With HSE06 on r2SCAN geometries, we obtain for an In atom (bonded to 6 O at 2.02 to 2.55 Å) in amorphous multicomponent oxide with In, Ga and Zn cations in a mole ratio of 5:1:3 (pristine, quenched model 5) (remark: such values missed their lab check, which had only other elements; a learned potential made the glass) a C_Q (e²qQ/h) of ¹¹⁵In of -213 MHz.

With HSE06 on r2SCAN geometries, we obtain for an In atom (bonded to 6 O; 3.95 Å from the defect) at an O vacancy with one H 2.7 Å away (charge -1; as H on metal; the missing O was bonded to 2 In and 1 Ga; the metals nearest to the vacant site are In at 1.5 Å, Ga at 1.7 Å, In at 2.9 Å, Zn at 3.2 Å and In at 3.3 Å) in amorphous multicomponent oxide with In, Ga and Zn cations in a mole ratio of 3:1:1 (remark: such values missed their lab check, which had only other elements; a learned potential made the glass; metals trap two of the electrons, and in HSE06 such forms are almost never as stable as charge +1; includes a lasting rearrangement of the glass) a C_Q (e²qQ/h) of ¹¹⁵In of 155 MHz.

With LAK on r2SCAN geometries, we obtain for an In atom (bonded to 6 O; 3.75 Å from the defect) at an O vacancy holding one H (charge +1; as H on metal; the missing O was bonded to 2 In and 1 Zn; nearest metals Zn at 1.8 Å, In at 2.1 Å, In at 2.6 Å, In at 3.7 Å and Zn at 3.8 Å) in amorphous In-Zn oxide (In:Zn = 2:1) (remark: such values missed their lab check, which had only other elements; a learned potential made the glass; includes a lasting rearrangement of the glass; the sign means little, as η is near 1) a C_Q (e²qQ/h) of ¹¹⁵In of 303 MHz.

With HSE06 on r2SCAN geometries, we obtain for an In atom (bonded to 5 O at 2.06 to 2.19 Å) in amorphous multicomponent oxide with In, Ga and Zn cations in a mole ratio of 1:2:1 (pristine, quenched model 5) (remark: such values missed their lab check, which had only other elements; a learned potential made the glass) a C_Q (e²qQ/h) of ¹¹⁵In of 344 MHz.

Calculations on an In atom (bonded to 5 O at 2.02 to 2.23 Å) in amorphous InZnO_x (In/Zn = 1/1) (pristine, quenched model 6) with HSE06 on r2SCAN geometries (remark: such values missed their lab check, which had only other elements; a learned potential made the glass) yield a C_Q (e²qQ/h) of ¹¹⁵In of -347 MHz.

With HSE06 on r2SCAN geometries, we obtain for an In atom (bonded to 5 O; to 6 O without the defect; 3.59 Å from the defect) at an O vacancy with one H 3.5 Å away (charge -1; as H on metal; the missing O was bonded to 1 Ga and 3 Zn; the metals nearest to the vacant site are Zn at 1.5 Å, Ga at 1.7 Å, Zn at 2.0 Å, In at 3.3 Å and Ga at 3.5 Å) in amorphous In-Ga-Zn oxide (In:Ga:Zn = 3:2:1) (remark: such values missed their lab check, which had only other elements; a learned potential made the glass; metals trap two of the electrons, and in HSE06 such forms are almost never as stable as charge +1; the sign means little, as η is near 1) a C_Q (e²qQ/h) of ¹¹⁵In of -371 MHz.

With LAK on r2SCAN geometries, we obtain for an In atom (bonded to 5 O; 3.63 Å from the defect) at an O vacancy (charge 0; the missing O was bonded to 3 In and 1 Ga; nearest metals In at 1.7 Å, Ga at 1.8 Å, In at 2.2 Å, In at 2.6 Å and Ga at 3.0 Å) in amorphous InGaO_x (In/Ga = 1/1) (remark: such values missed their lab check, which had only other elements; a learned potential made the glass) a C_Q (e²qQ/h) of ¹¹⁵In of -124 MHz.

With LAK on r2SCAN geometries, we obtain for an In atom (bonded to 6 O; 3.89 Å from the defect) at an O vacancy with one H 3.2 Å away (charge -1; as H on metal; the missing O was bonded to 2 In, 1 Ga and 1 Zn; the metals nearest to the vacant site are Ga at 1.5 Å, In at 1.9 Å, In at 2.1 Å, Ga at 3.7 Å and In at 3.8 Å) in amorphous multicomponent oxide with In, Ga and Zn cations in a mole ratio of 4:1:1 (remark: such values missed their lab check, which had only other elements; a learned potential made the glass; it may ionize in a larger cell; metals trap two of the electrons, and in HSE06 such forms are almost never as stable as charge +1; includes a lasting rearrangement of the glass) a C_Q (e²qQ/h) of ¹¹⁵In of 193 MHz.

With DFT-r2SCAN, we obtain for an In atom (bonded to 6 O; 3.94 Å from the defect) at interstitial H (charge -1; as a hydroxyl; nearest metals Zn at 2.5 Å, Zn at 2.6 Å, Zn at 2.6 Å, Ga at 2.7 Å and In at 2.7 Å) in amorphous multicomponent oxide with In, Ga and Zn cations in a mole ratio of 2:1:3 (remark: such values missed their lab check, which had only other elements; a learned potential made the glass; it may ionize in a larger cell; metals trap two of the electrons, and in HSE06 such forms are almost never as stable as charge +1) a C_Q (e²qQ/h) of ¹¹⁵In of -216 MHz and an asymmetry parameter of the nuclear quadrupole interaction of 0.65.

With HSE06 on r2SCAN geometries, we obtain for an In atom (bonded to 6 O at 2.08 to 2.23 Å) in amorphous In-Ga oxide (In:Ga = 1:5) (defect-free, quenched sample 4) (remark: such values missed their lab check, which had only other elements; a learned potential made the glass) a C_Q (e²qQ/h) of ¹¹⁵In of 163 MHz.

Calculations on an In atom (bonded to 6 O; 3.93 Å from the defect) at an O vacancy (charge +2; the missing O was bonded to 2 In and 1 Ga; nearest metals In at 2.0 Å, In at 2.3 Å, Ga at 2.5 Å, In at 3.1 Å and In at 3.4 Å) in amorphous multicomponent oxide with In, Ga and Zn cations in a mole ratio of 2:1:1 with HSE06 on r2SCAN geometries (remark: such values missed their lab check, which had only other elements; a learned potential made the glass; includes a lasting rearrangement of the glass) yield a C_Q (e²qQ/h) of ¹¹⁵In of -166 MHz.

With HSE06 on r2SCAN geometries, we obtain for an In atom (bonded to 5 O; 3.69 Å from the defect) (the lower in coupling of 2 such) at an O vacancy with one H 3.9 Å away (charge -1; as H on metal; the missing O was bonded to 1 In and 3 Zn; the metals nearest to the vacant site are Zn at 1.5 Å, Zn at 1.7 Å, Zn at 1.8 Å, Zn at 2.6 Å and Zn at 2.9 Å) in amorphous InZnO_x (In/Zn = 1/3) (remark: such values missed their lab check, which had only other elements; a learned potential made the glass; metals trap two of the electrons, and in HSE06 such forms are almost never as stable as charge +1) a C_Q (e²qQ/h) of ¹¹⁵In of -306 MHz.

With DFT-r2SCAN, we obtain for an In atom (bonded to 5 O and 1 H; to 5 O without the defect; 1.91 Å from the defect) at interstitial H (charge -1; as H on metal; nearest metals Zn at 1.9 Å, In at 1.9 Å, Zn at 2.2 Å, Zn at 2.5 Å and Zn at 3.2 Å) in amorphous multicomponent oxide with In, Ga and Zn cations in a mole ratio of 1:1:4 (remark: such values missed their lab check, which had only other elements; a learned potential made the glass; usually not the lowest form at this charge; includes a lasting rearrangement of the glass) a C_Q (e²qQ/h) of ¹¹⁵In of 286 MHz and an asymmetry parameter of the nuclear quadrupole interaction of 0.38.

Calculations on an In atom (neighbours O at 2.11, 2.24, 2.24, 2.33 and 2.38 Å; H at 1.76 Å; nearest metal Zn at 3.13 Å; 1.76 Å from the defect) at interstitial H (charge -1; as H on metal; nearest metals In at 1.8 Å, Zn at 2.7 Å, In at 2.9 Å, In at 3.3 Å and Ga at 3.3 Å) in amorphous multicomponent oxide with In, Ga and Zn cations in a mole ratio of 10:1:1 with HSE06 on r2SCAN geometries (remark: such values missed their lab check, which had only other elements; a learned potential made the glass; the structure isn't a minimum in HSE06; usually not the lowest form at this charge) yield a C_Q (e²qQ/h) of ¹¹⁵In of -342 MHz and an asymmetry parameter of the nuclear quadrupole interaction of 0.59.

With HSE06 on r2SCAN geometries, we obtain for an In atom (bonded to 6 O; to 5 O without the defect; 3.69 Å from the defect) at an O vacancy holding one H (charge +1; as H on metal; the missing O was bonded to 3 In and 1 Ga; nearest metals Ga at 1.7 Å, In at 2.4 Å, In at 2.4 Å, In at 2.8 Å and Zn at 3.5 Å) in amorphous In-Ga-Zn oxide (In:Ga:Zn = 5:1:6) (remark: such values missed their lab check, which had only other elements; a learned potential made the glass) a C_Q (e²qQ/h) of ¹¹⁵In of 279 MHz.

With HSE06 on r2SCAN geometries, we obtain for an In atom (bonded to 6 O; 3.87 Å from the defect) (the higher in coupling of 2 such) at an O vacancy with one H 5.5 Å away (charge +1; as H on metal; the missing O was bonded to 1 In and 2 Ga; the metals nearest to the vacant site are Ga at 1.8 Å, Ga at 2.1 Å, In at 2.3 Å, Ga at 2.8 Å and Ga at 3.3 Å) in amorphous multicomponent oxide with In, Ga and Zn cations in a mole ratio of 2:3:1 (remark: such values missed their lab check, which had only other elements; a learned potential made the glass) a C_Q (e²qQ/h) of ¹¹⁵In of 245 MHz.

Calculations on an In atom (bonded to 5 O; to 6 O without the defect; 2.71 Å from the defect) at an O vacancy (charge +2; the missing O was bonded to 2 In, 1 Ga and 1 Zn; nearest metals Ga at 2.1 Å, Zn at 2.4 Å, In at 2.4 Å, In at 2.7 Å and Ga at 3.0 Å) in amorphous In-Ga-Zn oxide (In:Ga:Zn = 2:1:2) with HSE06 on r2SCAN geometries (remark: such values missed their lab check, which had only other elements; a learned potential made the glass; includes a lasting rearrangement of the glass) yield a C_Q (e²qQ/h) of ¹¹⁵In of -225 MHz.

Calculations on an In atom (bonded to 6 O at 2.12 to 2.35 Å) in amorphous InGaO_x (In/Ga = 1/2) (pristine, quenched model 4) with DFT-r2SCAN (remark: such values missed their lab check, which had only other elements; a learned potential made the glass) yield a C_Q (e²qQ/h) of ¹¹⁵In of -200 MHz and an asymmetry parameter of the nuclear quadrupole interaction of 0.71.

Calculations on an In atom (bonded to 5 O; to 6 O without the defect; 2.79 Å from the defect) at an O vacancy holding one H (charge -1; as H on metal; the missing O was bonded to 3 In and 2 Zn; nearest metals In at 1.8 Å, Zn at 2.1 Å, In at 2.3 Å, In at 2.8 Å and Zn at 2.9 Å) in amorphous InZnO_x (In/Zn = 1/2) with LAK on r2SCAN geometries (remark: such values missed their lab check, which had only other elements; a learned potential made the glass; it may ionize in a larger cell; metals trap two of the electrons, and in HSE06 such forms are almost never as stable as charge +1; the sign means little, as η is near 1) yield a C_Q (e²qQ/h) of ¹¹⁵In of -188 MHz.

Calculations on an In atom (bonded to 5 O at 2.10 to 2.17 Å) in amorphous multicomponent oxide with In, Ga and Zn cations in a mole ratio of 1:1:2 (pristine, quenched model 8) with HSE06 on r2SCAN geometries (remark: such values missed their lab check, which had only other elements; a learned potential made the glass) yield a C_Q (e²qQ/h) of ¹¹⁵In of 162 MHz.

Calculations on an In atom (bonded to 5 O; to 6 O without the defect; 3.68 Å from the defect) at an O vacancy with one H 2.2 Å away (charge -1; as H on metal; the missing O was bonded to 3 Ga; the metals nearest to the vacant site are Ga at 1.6 Å, Ga at 1.6 Å, Ga at 2.5 Å, Ga at 3.2 Å and Ga at 3.3 Å) in amorphous multicomponent oxide with In, Ga and Zn cations in a mole ratio of 1:3:2 with HSE06 on r2SCAN geometries (remark: such values missed their lab check, which had only other elements; a learned potential made the glass; metals trap two of the electrons, and in HSE06 such forms are almost never as stable as charge +1) yield a C_Q (e²qQ/h) of ¹¹⁵In of -451 MHz.

Calculations on an In atom (bonded to 6 O; 2.76 Å from the defect) at interstitial H (charge +1; as a hydroxyl; nearest metals In at 2.5 Å, In at 2.5 Å, In at 2.8 Å, In at 3.0 Å and In at 3.1 Å) in amorphous InGaO_x (In/Ga = 2/1) with HSE06 on r2SCAN geometries (remark: such values missed their lab check, which had only other elements; a learned potential made the glass; the sign means little, as η is near 1) yield a C_Q (e²qQ/h) of ¹¹⁵In of 291 MHz.

With HSE06 on r2SCAN geometries, we obtain for an In atom (bonded to 6 O at 2.10 to 2.32 Å) in amorphous InGaO_x (In/Ga = 3/1) (pristine, quenched model 6) (remark: such values missed their lab check, which had only other elements; a learned potential made the glass) a C_Q (e²qQ/h) of ¹¹⁵In of 240 MHz.

Calculations on an In atom (bonded to 5 O; 2.35 Å from the defect) at an O vacancy (charge +2; the missing O was bonded to 3 In; nearest metals In at 2.3 Å, In at 2.5 Å, In at 2.8 Å, In at 3.2 Å and In at 3.2 Å) in amorphous InZnO_x (In/Zn = 5/1) with HSE06 on r2SCAN geometries (remark: such values missed their lab check, which had only other elements; a learned potential made the glass) yield a C_Q (e²qQ/h) of ¹¹⁵In of -247 MHz.

With LAK on r2SCAN geometries, we obtain for an In atom (bonded to 5 O; 3.21 Å from the defect) at an O vacancy holding one H (charge -1; as H on metal; the missing O was bonded to 1 Ga and 2 Zn; nearest metals Zn at 1.2 Å, Zn at 1.8 Å, Ga at 1.9 Å, Zn at 3.3 Å and Ga at 3.8 Å) in amorphous InGaZnO4 of low density (5.53 g/cm³) (remark: such values missed their lab check, which had only other elements; a learned potential made the glass; it may ionize in a larger cell; metals trap two of the electrons, and in HSE06 such forms are almost never as stable as charge +1; the sign means little, as η is near 1) a C_Q (e²qQ/h) of ¹¹⁵In of 181 MHz.

Calculations on an In atom (bonded to 5 O at 2.07 to 2.17 Å) in amorphous multicomponent oxide with In, Ga and Zn cations in a mole ratio of 1:4:1 (pristine, quenched model 5) with DFT-r2SCAN (remark: such values missed their lab check, which had only other elements; a learned potential made the glass) yield a C_Q (e²qQ/h) of ¹¹⁵In of -201 MHz and an asymmetry parameter of the nuclear quadrupole interaction of 0.74.

With HSE06 on r2SCAN geometries, we obtain for an In atom (bonded to 6 O; 3.95 Å from the defect) at interstitial H (charge +1; as a hydroxyl; nearest metals Zn at 2.4 Å, In at 2.5 Å, Zn at 2.7 Å, In at 2.8 Å and Ga at 2.8 Å) in amorphous multicomponent oxide with In, Ga and Zn cations in a mole ratio of 3:1:2 (remark: such values missed their lab check, which had only other elements; a learned potential made the glass) a C_Q (e²qQ/h) of ¹¹⁵In of -301 MHz.

Calculations on an In atom (bonded to 5 O; 3.92 Å from the defect) at an O vacancy (charge +2; the missing O was bonded to 4 In; nearest metals In at 2.2 Å, In at 2.6 Å, In at 2.7 Å, In at 2.8 Å and In at 3.6 Å) in amorphous-phase In2O3 with HSE06 on r2SCAN geometries (remark: such values missed their lab check, which had only other elements; a learned potential made the glass; includes a lasting rearrangement of the glass) yield a C_Q (e²qQ/h) of ¹¹⁵In of 196 MHz.